[BLYP] La₅Ir₂Zn₅ in No. 12, (100)-oriented surface, 11.5 Å thick film (remark: doubtful: it includes the strain energy of another functional's geometry): γ_surf = 0.87 J/m^2
[MACE-MPA-0 (machine-learned potential)] TiTa₂NbMo₄ in No. 166, (11-20)-oriented surface, 4.5 Å thick film: γ_surf = 2.34 J/m^2
[DFT (PBEsol)] La2Rh2Pd in P4/mbm, (101) surface, 3.4 Å film: γ_surf = 1.07 J/m^2
[hybrid DFT (HSE06)] Sn2HgS3 in I4/mmm, (100) surface, 7.9 Å film (remark: doubtful: it includes the strain energy of another functional's geometry): γ_surf = -0.06 J/m^2
[SevenNet-0 (machine-learned potential)] TaNb2Mo3 in P4/mmm, (101) surface, 6.1 Å film: γ_surf = 2.88 J/m^2
[hybrid DFT (HSE06)] CaTl₃ in No. 221, (111)-oriented surface, 5.5 Å thick film (remark: doubtful: it includes the strain energy of another functional's geometry): γ_surf = 0.40 J/m^2
[hybrid DFT (HSE06)] La₃B₂N₄ in No. 71, (100)-oriented surface, 7.2 Å thick film (remark: doubtful: it includes the strain energy of another functional's geometry): γ_surf = 1.34 J/m^2
[DFT (r2SCAN)] Ca₃MgIn in No. 63, (001)-oriented surface, 5.4 Å thick film: γ_surf = 0.61 J/m^2
[HISS] α-osmium tetraphosphide, (010)-oriented surface, 9.3 Å thick film (remark: doubtful: it includes the strain energy of another functional's geometry): γ_surf = 1.90 J/m^2
[r²SCAN+SOC] SrAuP in No. 71, (100)-oriented surface, 6.4 Å thick film (remark: doubtful: it includes the strain energy of another functional's geometry): γ_surf = 0.97 J/m^2
[HSE12s] V5Mo7 in C2/m, (100) surface, 12.9 Å film (remark: doubtful: it includes the strain energy of another functional's geometry): γ_surf = 3.24 J/m^2
[BLYP] RbHS in Cmcm, (100) surface, 7.3 Å film (remark: doubtful: it includes the strain energy of another functional's geometry): γ_surf = 0.11 J/m^2
[DFT (r2SCAN)] monoclinic wolframite-type cupric tungstate, (001)-oriented surface, 5.0 Å thick film (remark: not the ground state): γ_surf = 0.77 J/m^2
[DFT (PBEsol)] Nb₂In₅ in No. 127, (100)-oriented surface, 15.0 Å thick film: γ_surf = 1.48 J/m^2
[DFT (LDA)] WCr in No. 74, (001)-oriented surface, 4.3 Å thick film (remark: doubtful: it includes the strain energy of another functional's geometry): γ_surf = 3.32 J/m^2
[DFT (PBEsol)] CoNi2Zn in I4/mmm, (100) surface, 5.3 Å film: γ_surf = 2.33 J/m^2